The reaction [C6H5O3P]H* + Ru(EtCp)2 → [C6H5O3P]Ru(EtCp)* + EtCpH (Ru(EtCp)2 = bis(ethylcyclopentadienyl)ruthenium) at a full inhibitor layer of phenylphosphonic acid (bound by PhPO3H2 → PC6H6O3* + ½ H2; 4.5 per nm²), less one molecule per cell, on bare TiN(100) surface (lateral cell area 1.78 nm², under 10 Pa of gas) was studied in transition-state theory on r2SCAN+rVV10 (remark: not checked against measurements; with estimated vibrations), where its Ea,des of the gaseous product at 250 °C (Arrhenius) equals 0.64 eV, its log10 of the prefactor of desorption of the gaseous product in s⁻¹ at 250 °C equals 18.1 and its log10[k_des(product) (s⁻¹)] at 250 °C equals 11.9.
Within transition-state theory on optB88-vdW//r2SCAN+rVV10, H2O adsorbed on a full inhibitor layer of aniline (bound by aniline → C6H6N* + ½ H2; 2.7 per nm²) on bare W(110) (1.48 nm² cell, gas at 10 Pa) (remark: r2SCAN+rVV10 missed its lab check on layers' densities and losses) is found to have a log10(equilibrium coverage) of the molecularly adsorbed species at 250 °C, as a fraction of sites and with reactions neglected of -7.9.
Within transition-state theory on rev-vdW-DF2//r2SCAN+rVV10, bis(ethylcyclopentadienyl)ruthenium adsorbed on a full inhibitor layer of (dimethylamino)trimethylsilane (bound by SiMe3(NMe2) + H* → SiC3H9* + C2H7N; 3.1 per nm²), less one molecule per cell, on hydroxylated monoclinic HfO2(-111), with 2.3 terminal OH and 2.3 bridging OH per nm² (1.31 nm² cell, gas at 10 Pa) (remark: not checked against measurements; the reference layer relaxed to a lower form; with estimated vibrations) is found to have a log10(equilibrium coverage) of the molecularly adsorbed species at 250 °C, as a fraction of sites and with reactions neglected of -11.1.
Within transition-state theory on rev-vdW-DF2//r2SCAN+rVV10, the reaction Si(OH)(OtBu)3 → Si(OtBu)3* + OH* (Si(OH)(OtBu)3 = tris(tert-butoxy)(hydroxy)silane) on bare Cu(111) (1.48 nm² cell, gas at 10 Pa) (remark: this method missed its lab check on sticking probabilities; the product can fall back, so it assumes a further step that takes 1 s; with estimated vibrations) is found to have a log10 of the site-normalised net rate (s⁻¹) at 150 °C, parallel reactions not considered of -16.9, a log10 of the site-normalised net rate (s⁻¹) at 250 °C, parallel reactions not considered of -16.7, a log10 of the site-normalised net rate (s⁻¹) at 350 °C, parallel reactions not considered of -16.5 and a log10 of the site-normalised net rate (s⁻¹) at 450 °C, parallel reactions not considered of -16.4.
The reaction [C4H9S]* + HfCl4 → Cl* + [C4H9S]HfCl3 at a full inhibitor layer of butanethiol (bound by BuSH → C4H9S* + ½ H2; 6.1 per nm²), less one molecule per cell, on clean (0001) facet of Co (lateral cell area 1.47 nm², under 10 Pa of gas) was studied in transition-state theory on r2SCAN+rVV10 (remark: not checked against measurements; from a constrained structure, not a true saddle; the products lie above the transition state; the top may be a constrained point on the way into the layer; with estimated vibrations), where its log10 of the pre-exponential factor for the reaction from the adsorbed state in s⁻¹ at 250 °C equals 12.4 and its log10 of the forward rate constant from the adsorbed state (s⁻¹) at 250 °C equals 7.8.
The reaction O-H* + Hf(NMe2)4 → O-Hf(NMe2)3* + HNMe2 (Hf(NMe2)4 = tetrakis(dimethylamido)hafnium) at a full inhibitor layer of aniline (bound by aniline → C6H6N* + H*; 1.4 per nm²) on dried a-SiO2 substrate with strained Si exposed at the surface and free OH at 1.4 groups/nm² (simulation cell cross-section 1.45 nm²) was studied in rev-vdW-DF2//r2SCAN+rVV10 (remark: not checked against measurements; from a constrained structure, not a true saddle; one patch of a glass that a learned potential made; the slab has a lower form), where its energy of the transition state with respect to the separated reactants equals -0.96 eV and its transition-state energy relative to the adsorbed state equals 0.67 eV.
Within rev-vdW-DF2//r2SCAN+rVV10, the reaction NiCp2 → C10H9Ni* + H* (by C-H scission; NiCp2 = bis(cyclopentadienyl)nickel) at a full inhibitor layer of aniline (bound by aniline → C6H6N* + ½ H2; 1.9 per nm²) on clean (0001) facet of Ru (simulation cell cross-section 1.57 nm²) (remark: not checked against measurements; the top may be a constrained point on the way into the layer) is found to have an energy of the transition state with respect to the separated reactants of -0.53 eV and an increase in TS energy caused by the inhibitor, relative to the uninhibited surface, each at its best site of 3.11 eV.
Within transition-state theory on HSE06-D3(BJ)//r2SCAN+rVV10, the reaction [C5H4N]H* + Ru(EtCp)2 → [C5H4N]Ru(EtCp)* + EtCpH (Ru(EtCp)2 = bis(ethylcyclopentadienyl)ruthenium) at a full inhibitor layer of pyridine (bound by pyridine → C5H4N* + H*; 2.0 per nm²) on amorphous MoO3, OH coverage 4.1 nm⁻² (native MoOx model) (lateral cell area 1.46 nm², under 10 Pa of gas) (remark: not checked against measurements; a structure isn't fully relaxed; from a constrained structure, not a true saddle; its electronic state is in doubt; one patch of a glass that a learned potential made; with estimated vibrations) is found to have a log10 of the forward rate constant from the adsorbed state (s⁻¹) at 250 °C of -17.7.